{"compound": "amorphous Si3N4 slab terminated by NH2 (4.3 nm⁻²) and NH (4.3 nm⁻²)", "system": "Br atom (bonded to Si of the surface; accepting an H bond from N) of reacted HfBr4 (split into Br3Hf (on N) and Br (on Si)), adsorbate coverage of 0.86 per nm²", "method": "r²SCAN+rVV10", "remark": "one small patch, and a learned potential made the glass; the surface is metastable, as it has a lower form; other products may be lower", "bond length Br-Si (to the surface) [Å]": 2.26, "hydrogen-bond length from H to its acceptor (accepted from N) [Å]": 2.71, "height above the adsorbate-free surface's top heavy atom [Å]": 0.6}